Calculated properties

According to scalar-relativistic LDA, an isolated pair of neutral Co and Zn atoms (lowest electronic state found, head-on collision, by centre-of-mass energy) (remark: not checked against measurements) has a distance of closest approach at 1000 eV of 0.532 angstrom and a distance of closest approach at 3000 eV of 0.3801 angstrom.

According to r2SCAN meta-GGA, polar orthorhombic (Pca21) ZrO2 with Ca on 3.12% of the cation sites and compensating vacancies on 1.56% of the O sites ((111) film at -2% biaxial strain, one quasi-random Zr31CaO63 cell, uniform polarization reversal through the tetragonal structure) (remark: not checked against measurements) has a ferroelectric switching barrier of 31.0 meV per formula unit, a relative energy of the reversed state (initial state = 0, dopants not redistributed) of 19.3 meV per formula unit and a P_s along c (ΔP/2) of 49.8 μC/cm².

At the LAK on r2SCAN geometries level, a Zn atom (bonded to 6 O; 2.37 Å from the defect) at interstitial H (charge +1; as a hydroxyl; nearest metals Zn at 2.4 Å, Zn at 2.5 Å, Ga at 2.6 Å, In at 2.8 Å and Zn at 2.8 Å) in amorphous phase of InGaZnO₄ (270 K/ps quench) (remark: such values missed their lab check; a learned potential made the glass; includes a lasting rearrangement of the glass) shows a ⁶⁷Zn quadrupolar coupling constant C_Q of -15.9 MHz.

According to scalar-relativistic r2SCAN, a pair of neutral Ti and Cr atoms in vacuum (in the lowest electronic state located) has an energy of the next electron configuration found above the lowest at 1.2 Å separation of 0.47 eV, an energy of the next electron configuration found above the lowest at 1.3 Å separation of 0.15 eV, an energy of the next electron configuration found above the lowest at 1.4 Å separation of 0.65 eV, an energy of the next electron configuration found above the lowest at 1.5 Å separation of 0.18 eV, an energy of the next electron configuration found above the lowest at 1.6 Å separation of 0.05 eV and an energy of the next electron configuration found above the lowest at 1.8 Å separation of 0.17 eV.

According to transition-state theory on r2SCAN+rVV10, the reaction C4H10O3P* + H* → C4H10 + HO3P* at a full inhibitor layer of butylphosphonic acid (bound by BuPO3H2 + OH* → PC4H10O3* + H2O; 5.4 per nm²) on a-Al₂O₃ slab with 7.2 surface OH per nm² (1.11 nm² supercell) (remark: this method missed its lab check on layers' densities and losses; a higher saddle may lie on the way; one patch of a glass that a learned potential made; other bonds change too; the loss may only thin the layer; the slab has a lower form; with estimated vibrations) has a log10 of the net rate per site in s⁻¹ at 150 °C, for this reaction in the absence of competing ones of -26.7, a log10 of the net rate per site in s⁻¹ at 250 °C, for this reaction in the absence of competing ones of -19.1, a log10 of the net rate per site in s⁻¹ at 350 °C, for this reaction in the absence of competing ones of -14.0 and a log10 of the net rate per site in s⁻¹ at 450 °C, for this reaction in the absence of competing ones of -10.2.

According to ωB97M-V//ωB97X-D3(BJ), the gas-phase dissociation PI⁻ → P + I⁻ (remark: not checked against measurements) has an energy of dissociation at 0 K of 0.68 eV.

At the PBE0-D3(BJ)//ωB97X-D3(BJ) level, gaseous Ni(C2H4)(CO)2 (name: dicarbonyl(ethylene)nickel) (remark: not checked against measurements) shows a vertical electron affinity EA_v of 0.22 eV, an adiabatic electron affinity EA_ad of 0.41 eV and an anion VDE of 0.54 eV.

According to HSE06 hybrid DFT, a substitutional Zn impurity at the Si site (ZnSi) in beta-SiC (remark: a charge may not be stable) has a zero-phonon transition energy for hole capture by the q = -2 defect of 1.34 eV, a relaxation energy E_rel (hole capture, initial charge -2) of 0.31 eV, a ⟨ħω⟩ (h⁺ capture, initial q = -2) of 66 meV, a lower-bound estimate of the Huang–Rhys parameter S for hole trapping in charge state -2 of 4.7, a classical barrier ΔE_b for non-radiative hole capture in the -2 charge state of 0.87 eV and a photoluminescence peak energy for radiative recombination of a valence-band hole with the defect in charge state -2 of 1.03 eV.

According to LAK on r2SCAN geometries, an O atom (bonded to 1 In, 1 Ga and 1 Zn; 3.59 Å from the defect) at interstitial H (charge -1; as a hydroxyl; nearest metals Ga at 2.4 Å, Ga at 2.5 Å, Ga at 2.5 Å, Ga at 2.7 Å and In at 3.3 Å) in amorphous indium gallium zinc oxide with an atomic ratio of In:Ga:Zn = 1:3:2 (remark: such values missed their lab check; a learned potential made the glass; it may ionize in a larger cell; metals trap two of the electrons, and in HSE06 such forms are almost never as stable as charge +1) has a ¹⁷O quadrupole coupling constant (C_Q) of -4.16 MHz.

According to r2SCAN on HSE06 geometries, the Zn–Zn complex (ZnSi–ZnSi) in diamond cubic Si (charge -1, spin 1/2, about C2h symmetry, nucleus: Si with 4 Si at 2.35 to 2.36 Å, 3.81 Å from the atom with the most spin, mean of 4 alike) (remark: probably depends on the cell's size) has a N↑ − N↓ in the atom's Voronoi cell of 0.016 electrons.

According to ωB97M-V//ωB97X-D3(BJ), gaseous GaMe2(iBu) (name: isobutyldimethylgallium) (remark: not checked against measurements) has an adiabatic ionization potential of 8.03 eV.

At the r2SCAN meta-GGA level, an O atom (neighbours Ga at 1.82 Å (which has 4 O), Zn at 1.98 Å (4 O), Zn at 1.99 Å (4 O); 2.93 Å from the defect) at an O vacancy holding one H (charge -1; as H on metal; the missing O was bonded to 1 In, 1 Ga and 2 Zn; nearest metals Zn at 1.6 Å, In at 1.6 Å, Zn at 2.1 Å, Zn at 2.4 Å and Ga at 2.9 Å) in amorphous indium gallium zinc oxide with an atomic ratio of In:Ga:Zn = 1:1:4 (remark: not checked against measurements; a learned potential made the glass; it may ionize in a larger cell; metals trap two of the electrons, and in HSE06 such forms are almost never as stable as charge +1; without the cell's charged background, about 0.2 eV higher per unit of positive charge; with the core hole its sign may differ) shows an initial-state O 1s core-level binding energy shift relative to the O average in the defect-free film of 0.07 eV and an initial-state O 1s core-level shift (CLS) from the same atom's binding energy in the pristine structure of -0.69 eV.